| crystal | symmetry | system | method | remark | result |
|---|---|---|---|---|---|
| CaNiIn4 | Cmcm | - | r2SCAN meta-GGA | not checked against measurements | ballistic conductance per unit area across the (001) plane 0.448 ×10¹⁵ S/m²; ballistic conductance per unit area across the (100) plane 0.548 ×10¹⁵ S/m²; ballistic conductance per unit area across the (010) plane 0.378 ×10¹⁵ S/m²; ballistic conductance per unit area across the (110) plane 0.542 ×10¹⁵ S/m²; ballistic conductance per unit area across the (101) plane 0.523 ×10¹⁵ S/m²; ballistic conductance per unit area across the (011) plane 0.453 ×10¹⁵ S/m² |
| PtYGe₂ | Immm | r2SCAN-relaxed structure, a < b < c | r2SCAN + SOC | - | ballistic conductance per unit area across the (111) plane 0.306 ×10¹⁵ S/m² |
| AlNi₂Lu₂ | Immm | - | TASK | not checked against measurements | ballistic conductance per unit area across the (001) plane 0.519 ×10¹⁵ S/m²; ballistic conductance per unit area across the (100) plane 0.658 ×10¹⁵ S/m²; ballistic conductance per unit area across the (010) plane 0.341 ×10¹⁵ S/m²; ballistic conductance per unit area across the (110) plane 0.581 ×10¹⁵ S/m²; ballistic conductance per unit area across the (101) plane 0.673 ×10¹⁵ S/m²; ballistic conductance per unit area across the (011) plane 0.407 ×10¹⁵ S/m² |
| Pt₃Ge₂ | Cmcm | - | HSE06 hybrid DFT | not checked against measurements; the lattice has imaginary phonons at 295 K in one or more functionals | ballistic conductance per unit area across the (001) plane 0.515 ×10¹⁵ S/m²; ballistic conductance per unit area across the (100) plane 0.741 ×10¹⁵ S/m²; ballistic conductance per unit area across the (010) plane 0.498 ×10¹⁵ S/m²; ballistic conductance per unit area across the (110) plane 0.722 ×10¹⁵ S/m²; ballistic conductance per unit area across the (101) plane 0.694 ×10¹⁵ S/m²; ballistic conductance per unit area across the (011) plane 0.507 ×10¹⁵ S/m² |